First-principles data

H-passivated 4H-SiC(0001), neutral B atom on C's site, surface cell area 0.98 nm² by HSE06-D3(BJ)//r2SCAN+rVV10 (remark: r2SCAN+rVV10 missed its lab check) -> ΔE_seg(L6→L2), negative for favourable segregation -0.07 eV, energy change on moving the atom from the sixth to the fourth layer 0.02 eV